Calculated properties

[hybrid DFT (HSE06)] CrB-type NbB in Cmcm, point defect S_B, 1 in 14: DOS near E_F (about ±0.4 eV) = 0.257 states/eV per atom
[HSE06+D3(BJ)] hexagonal Sb2Te, point defect Ca_Sb (site 1 of 3), 1 in 24: DOS near E_F (about ±0.4 eV) = 0.157 states/eV per atom
[optB88-vdW] orthorhombic Sn2Mg2Sr in Cmme, point defect Al_Sn (4-fold site), 1 in 12: DOS near E_F (about ±0.4 eV) = 0.197 states/eV per atom
[DFT (LDA)] HfCu2Si2 in I4/mmm, Zn substituting for Si, 1 in 10: DOS near E_F (about ±0.4 eV) = 0.215 states/eV per atom
[DFT-PBEsol] monoclinic ordered Hf1.5Zr0.5N in C2/m, point defect O_N (next to 4 Hf and 2 Zr), 1 in 12: DOS near E_F (about ±0.4 eV) = 0.680 states/eV per atom
[rSCAN] hexagonal Mg7Sb in P-6m2, point defect Ag_Mg (site 2 of 3), 1 in 42 (remark: doubtful): DOS near E_F (about ±0.4 eV) = 0.355 states/eV per atom
[rev-vdW-DF2] rhombohedral ZnRh4Hf2Sc in R-3m: DOS near E_F (about ±0.4 eV) = 0.561 states/eV per atom
[DFT-PBEsol] hexagonal AuSrSi in P-6m2, point defect Sn_Si, 1 in 8: DOS near E_F (about ±0.4 eV) = 0.552 states/eV per atom
[optB88-vdW] tetragonal Ga3PtBa in I4mm, neutral point defect V_Ga (4-fold site), 25-atom cell: DOS near E_F (about ±0.4 eV) = 0.517 states/eV per atom
[hybrid DFT (HSE06)] trigonal Al3CrLa3Ge2 in P31m, neutral point defect Cr_Al, 27-atom cell: DOS near E_F (about ±0.4 eV) = 0.283 states/eV per atom, spin polarization near the Fermi level = -3.17 %, total spin magnetic moment of the cell = 14.32 μB, highest spin moment of any atom = 3.945 μB
[DFT (r2SCAN)] MgCr5Se8 in F-43m (remark: doubtful: the average over energy may be far from the value at the Fermi level itself, and can even change the other way): DOS near E_F (about ±0.4 eV) = 0.275 states/eV per atom
[DFT-PBEsol] tetragonal Nb4N5 in I4/m: DOS near E_F (about ±0.4 eV) = 0.242 states/eV per atom
[DFT-PBEsol] WPt2Ni2 in C2/m, neutral W vacancy, 30-atom cell: DOS near E_F (about ±0.4 eV) = 1.118 states/eV per atom
[hybrid DFT (HSE06)] orthorhombic Al3Ga4MgBa2 in C222: DOS near E_F (about ±0.4 eV) = 0.248 states/eV per atom
[r²SCAN+rVV10+SOC] monoclinic Ga3InN2Sb2 in C2, point defect Zn_In, 1 in 4: DOS near E_F (about ±0.4 eV) = 0.190 states/eV per atom
[vdW-DF-cx] tetragonal Mg4SrGe3 in P4/mmm, neutral point defect V_Ge (8-fold site), 32-atom cell: DOS near E_F (about ±0.4 eV) = 0.255 states/eV per atom
[DFT-PBEsol] V4N2PAs in P-6m2, Cl substituting for N, 1 in 8: DOS near E_F (about ±0.4 eV) = 0.675 states/eV per atom
[MS-B86bl] monoclinic In8Mg4Ba in C2/m: DOS near E_F (about ±0.4 eV) = 0.392 states/eV per atom
[DFT-PBEsol] hexagonal Al3CuCoRhHf3 in P-6, neutral point defect Cu_Hf, 27-atom cell: DOS near E_F (about ±0.4 eV) = 0.499 states/eV per atom
[DFT (r2SCAN)] tetragonal BiSn2Pt9 in P4/mmm, neutral point defect C_i, 24-atom cell: DOS near E_F (about ±0.4 eV) = 0.477 states/eV per atom
[rVV10] orthorhombic ZrIBr2 in Amm2, point defect Cl_I, 1 in 8: DOS near E_F (about ±0.4 eV) = 0.617 states/eV per atom
[DFT (r2SCAN)] orthorhombic ZnAu4Ge in Fddd: DOS near E_F (about ±0.4 eV) = 0.346 states/eV per atom
[v2-sregTM] trigonal Ga3Mg6Ba2 in P31m, point defect Si_Ga, 1 in 9: DOS near E_F (about ±0.4 eV) = 0.631 states/eV per atom
[DFT-PBEsol] orthorhombic InSc2Mg in Pmmm, neutral point defect Mg_i, 32-atom cell: DOS near E_F (about ±0.4 eV) = 0.896 states/eV per atom